Computed values

TaGa2(013) [Pnma] by r2SCAN -> surface energy per unit area 1.25 J/m2
Sr2Pt2Cd(001) [Immm] by r2SCAN+rVV10 -> surface energy per unit area 0.87 J/m2
YCoGa3Ge(001) [I4mm], no spin by r2SCAN -> surface energy per unit area 0.81 J/m2
Ti4NiC2(131) [Cmcm], no spin by r2SCAN -> surface energy per unit area 2.34 J/m2
In3Te2(01-12) [R-3m] by r2SCAN -> surface energy per unit area 0.29 J/m2
ScRu6P4(21-31) [P-6m2] by r2SCAN -> surface energy per unit area 2.18 J/m2
AgMg2AlTe4(001) [I-42m] by r2SCAN+rVV10 -> surface energy per unit area 0.53 J/m2
In2GeTe4(101) [I-4] by r2SCAN+rVV10 -> surface energy per unit area 0.26 J/m2
MgNi2F6(10-11) [P-31m] by r2SCAN+U -> surface energy per unit area 0.72 J/m2
DyFe2B2 [I4/mmm], (105) surface by r2SCAN -> surface energy per unit area 2.19 J/m2
Hf3Si2 [P4/mbm], (210) surface by r2SCAN -> surface energy per unit area 2.39 J/m2
Mg3WN4(120) [Pmn2_1] by r2SCAN -> surface energy per unit area 1.34 J/m2